* amorphous In-Zn oxide (In:Zn = 5:1), In atom (bonded to 6 O; 3.82 Å from the defect) at an O vacancy holding one H (charge +1; as H on metal; the missing O was bonded to 3 In; nearest metals In at 2.1 Å, In at 2.3 Å, In at 2.4 Å, Zn at 3.1 Å and In at 3.8 Å): HSE06 on r2SCAN geometries (remark: such values missed their lab check, which had only other elements; a learned potential made the glass) quadrupole coupling C_Q of ¹¹⁵In 124 MHz